Simulation summary

Q: What does r²SCAN-D4//ωB97X-D3(BJ) give for the reactant complex of the gas-phase ligand exchange MoBr4 + BCl3 → MoBr3Cl + BBrCl2 (triplet) (remark: not checked against measurements)?
A: The enthalpy at 298 K with respect to the infinitely separated reactants is -7.2 kJ mol⁻¹.

Q: What does rev-vdW-DF2 give for the reaction SiCl* → Cl* + Si* on Si-terminated TaSi2(10-12) precovered with 11.8 Si per nm² (1.53 nm² cell) (remark: the surface itself rearranges; the layer rearranges into a higher form than its reference, and a lower one may exist)?
A: The silicon-chlorine distance in the activated complex (bond being broken) is 2.37 Å, the abs(ν_imag) at the TS, rigid slab is 103 cm-1, the Q_ads^TS (Bader, net) is -0.21 e and the zero-point energy correction to the forward activation energy is -0.02 eV.

Task: estimate the ωB97X-D3(BJ) result for the reaction of MoOCl₂I₂ with HI to form MoOClI₃ and HCl in the gas phase.
Answer: distance between the newly bonded Mo and I atoms in the first product 2.73 Å, Mayer bond order between the newly bonded Mo and I atoms in the first product 1.04, q_Hirshfeld(Mo) in product 1 0.60 e, length of the new hydrogen–chlorine bond in the second reaction product 1.28 Å and Mayer bond order (MBO) of the newly formed H–Cl bond in the second product 0.99

Task: estimate the HISS result for Ga-site Rh in cubic GaP (net spin 0 μB at charge +2 and 1 μB at charge +1) (remark: such barriers missed their lab check, and real ones can be far lower).
Answer: classical thermal barrier for hole capture from the 1D configuration-coordinate model, starting charge state +1 0.03 eV and Marcus hole-capture barrier, q = +1 0.03 eV

Task: estimate the harmonic transition-state theory on r²SCAN+rVV10//rev-vdW-DF2 result for detachment of the CCHCHCHCH ring from Ir(cyclo[CCHCHCHCH])(CH₂CHCHCH₂)* on Ir(100), with the ring and Ir(CH₂CHCHCH₂) both remaining adsorbed (remark: the same calculation in rev-vdW-DF2 missed its lab check on barriers).
Answer: log10 of the reverse rate coefficient in s⁻¹ per surface site at 300 °C, for unit coverages of the reacting species 9.7

Task: estimate the r²SCAN on r²SCAN+rVV10 geometries result for a surface Si atom (bonded to H and 3 Si; 1.5 Å below the adsorbate-free surface's top heavy atom) beside reacted SiH3(NiPr2) (split into C6H16FNSi (with F from the slab, with no bond to the surface) and H (on Si)) on Si(100)-(2×1), with one F on each dimer atom (coverage 0.85 per nm²) (remark: other products may be lower; less sure, as electrons probably drifted into a level that the hole pulls down).
Answer: Bader charge of Si with the core hole (hole charge included) -0.70 e

Task: estimate the ωB97M-V/SMD//B3LYP-D4 result for the aqueous cleavage of the Si-C bond of Si(OH)2-CH2 in the ring Si(OH)2CH2(SiH2CH2) (a cluster model of SiC or SiCO) by F⁻ (3 further explicit waters, etchant at 1 mol/L, associative path) (remark: this method missed its lab check).
Answer: reactant-complex free energy at 25 °C, referenced to the free reactants 18.8 kJ mol⁻¹, ΔG of TS1 for Si-F bond formation at 25 °C with respect to the separate reactants 49.0 kJ mol⁻¹, relative Gibbs energy of the intermediate adduct (25 °C, separated reactants taken as zero) 40.8 kJ mol⁻¹, ΔG(isolated reactants → transition state 2) for Si–C cleavage accompanied by H transfer at 25 °C 67.9 kJ mol⁻¹ and ΔGPC relative to isolated reactants (T = 25 °C) -131.8 kJ mol⁻¹

Task: estimate the HSE06 on r²SCAN+rVV10 geometries result for polar o-HfO₂ with 6.25% of the cations replaced by Gd and 1.56% of the O sites left vacant as compensation ((111) film at +1% biaxial strain, one quasi-random Hf30Gd2O63 cell, uniform polarization reversal with oxygen crossing the cation planes, through Pbcm) (remark: not checked against measurements).
Answer: ferroelectric switching barrier 191.0 meV per formula unit